Simulation summary

C6H6O4 (P21), at 4 GPa
functional: rVV10
theoretical smallest valence-to-conduction band gap at the same k-point: 2.942 eV

C<sub>2</sub>HfN<sub>2</sub>Ti<sub>3</sub> (R-3m, No. 166)
functional: HISS
DOS within ~0.2 eV of E<sub>F</sub>: 0.237 states/eV per atom

Pb<sub>3</sub>SnTe<sub>4</sub> (C2/m, No. 12), +1% biaxial strain in the (001) plane, other dimensions held
functional: DFT-PBEsol
remark: doubtful
electron effective mass: 0.12 mₑ

Ni<sub>5</sub>PdSe<sub>2</sub>Te<sub>6</sub> (R3m, No. 160), at 0.5 GPa
functional: DFT-PBEsol
volume per atom: 20.4 Å3/atom

C<sub>2</sub>CaCoCr (I-4m2, No. 119), spins parallel
functional: DFT-PBEsol
DOS within ~0.4 eV of E<sub>F</sub>: 0.687 states/eV per atom
electron spin polarization in an energy window around E<sub>F</sub>: -4.37 %

BaSrScFeO6 (F-43m)
functional: DFT-r2SCAN
theoretical band gap E<sub>g</sub>: 0.57 eV

AlLaO<sub>6</sub>P<sub>2</sub> (R-3m, No. 166)
functional: MACE-MPA-0 (machine-learned potential)
ΔH<sub>f</sub>: -2.64 eV per atom

Au<sub>5</sub>Pt (P-62m, No. 189)
functional: DFT (LDA)
DOS within ~0.2 eV of E<sub>F</sub>: 0.340 states/eV per atom

OVZr<sub>3</sub> (Cmcm, No. 63), spins alternating (001) planes
functional: N12
remark: doubtful: it includes the strain energy of another functional's geometry
energy relative to the ferromagnetically initialized configuration: 24.10 meV per V atom

Cr<sub>3</sub>Ge (Fm-3m, No. 225), -1% biaxial strain in the (111) plane
functional: DFT (LDA)
DOS within ~0.2 eV of E<sub>F</sub>: 1.025 states/eV per atom
mean carrier speed at the Fermi energy: 2.801 10⁵ m/s
highest spin moment of any atom: 0.000 μB
electron spin polarization in an energy window around E<sub>F</sub>: -48.79 %

N<sub>6</sub>Zn (C2, No. 5), +2.4% biaxial strain in the (010) plane
functional: HSE06+BSE
ground-state direct-exciton binding energy: 2.564 eV
lowest bright exciton energy: 4.115 eV

RuCo8 (I4/mmm)
functional: DFT (LDA)
remark: doubtful: it includes the strain energy of another functional's geometry
ΔH<sub>f</sub>: 0.10 eV per atom

Be<sub>3</sub>S<sub>4</sub>Te<sub>2</sub>Zn<sub>3</sub> (P3m1, No. 156), -0.75% biaxial strain in the (0001) plane
functional: DFT-HSE06
lattice parameter along the a axis: 3.794 angstrom
c lattice constant: 18.82 angstrom
mass per unit volume: 4.296 g cm⁻³
average nearest-neighbor distance: 2.247 angstrom
min. Zn–1NN distance: 2.337 angstrom
maximum distance from Zn to its first-shell neighbors: 2.637 angstrom

Hf<sub>2</sub>PdSi<sub>2</sub> (C2/m, No. 12)
functional: SOGGA11
ΔH<sub>f</sub>: -0.84 eV per atom

AsIn<sub>3</sub>P<sub>2</sub> (I-4m2, No. 119)
functional: MACE-MPA-0 (machine-learned potential)
ΔH<sub>f</sub>: -0.24 eV per atom

Cu<sub>2</sub>Fe<sub>2</sub>O<sub>5</sub>S<sub>2</sub>Sr<sub>3</sub> (I4/mmm, No. 139), +2% biaxial strain in the (001) plane, other dimensions held
functional: DFT-PBEsol
DOS within ~0.4 eV of E<sub>F</sub>: 0.342 states/eV per atom
electron spin polarization in an energy window around E<sub>F</sub>: -23.35 %
highest spin moment of any atom: 3.186 μB
strain energy: 8.414 meV/atom
average in-plane stress (σ<sub>xx</sub> + σ<sub>yy</sub>)/2 (tensile > 0): 4.989 GPa